First-principles data

4H-SiC (P63mc) doped with antimony to 1.0×10²¹ cm⁻³ (2.08% of the carbon sites), periodic array of neutral dopants, site beside 4 Si (hexagonal), at the undoped r2SCAN lattice, site symmetry 3m by r2SCAN (remark: not checked against measurements; another form is close in energy, and other methods may prefer it) -> mean radius R_1 of the first coordination shell of Sb 2.320 Å, minimum nearest-neighbor bond length d_min of Sb 2.318 Å, largest distance from Sb to a nearest neighbor 2.324 Å, shift of Sb away from its nominal lattice site 0.01 Å, mean NN distance d_NN of the replaced atom (undoped host) 1.886 Å, mean lattice strain Δa/a on cell relaxation 0.771 %
Sb-substituted SiGe (F-43m, 1.56% Sb occupancy on the Ge site, 3.7×10²⁰ cm⁻³), ordered alloy at its undoped r2SCAN lattice constants, regularly spaced neutral dopants with local -43m symmetry by r2SCAN (remark: not checked against measurements) -> mean radius R_1 of the first coordination shell of Sb 2.571 Å, shift of Sb away from its nominal lattice site 0.00 Å, mean NN distance d_NN of the replaced atom (undoped host) 2.402 Å
Fd-3m Si_(1−x)Sb_x with x = 0.463% (2.3×10²⁰ substitutional Sb atoms per cm³), periodic dopant array, charge state q = 0, cell fixed to the undoped r2SCAN lattice, local symmetry -43m by r2SCAN (remark: not checked against measurements) -> mean radius R_1 of the first coordination shell of Sb 2.564 Å, shift of Sb away from its nominal lattice site 0.00 Å, mean NN distance d_NN of the replaced atom (undoped host) 2.357 Å